Crystal	Method	Result
tetragonal Sr2TiO4 (001)/hexagonal WSe2 (0001)	r2SCAN+rVV10 with HSE06 band edges	valence band offset ΔE_v (positive if lower in WSe2) -0.262 eV; conduction band offset ΔE_c (positive if lower in WSe2) 1.86 eV
orthorhombic SiS2 (010)/tetragonal SrMoO4 (001)	r2SCAN+rVV10 with HSE06 band edges	valence band offset ΔE_v (positive if lower in SrMoO4) 0.938 eV; conduction band offset ΔE_c (positive if lower in SrMoO4) -0.368 eV
cubic RuS2 (100)/tetragonal In2S3 (001)	r2SCAN+rVV10 with HSE06 band edges	valence band offset ΔE_v (positive if lower in In2S3) 0.688 eV; conduction band offset ΔE_c (positive if lower in In2S3) 0.506 eV
tetragonal AlInAs2 (100) [zincblende (110)]/cubic SrF2 (110)	r2SCAN+rVV10 with HSE06 band edges	valence band offset ΔE_v (positive if lower in SrF2) 6.21 eV; conduction band offset ΔE_c (positive if lower in SrF2) -1.46 eV
F-43m AlP(110) on Pnma Sn2S3(101)	r2SCAN+rVV10 with HSE06 band edges	valence band offset ΔE_v (positive if lower in Sn2S3) -0.535 eV; conduction band offset ΔE_c (positive if lower in Sn2S3) 0.506 eV
rhombohedral LaAlO3 (11-20)/polar orthorhombic ZrO2 (110)	r2SCAN+rVV10 with HSE06 band edges	valence band offset ΔE_v (positive if lower in ZrO2) 0.817 eV; conduction band offset ΔE_c (positive if lower in ZrO2) 0.560 eV
B1 MgO (100)/cubic ScPtSb (110), fit 3	r2SCAN+rVV10 with HSE06 band edges	valence band offset ΔE_v (positive if lower in ScPtSb) -3.74 eV; conduction band offset ΔE_c (positive if lower in ScPtSb) 2.17 eV
I-42d CuPN2(110) on P63/mmc MoS2(0001)	r2SCAN+rVV10 with HSE06 band edges	valence band offset ΔE_v (positive if lower in MoS2) -0.117 eV; conduction band offset ΔE_c (positive if lower in MoS2) 1.73 eV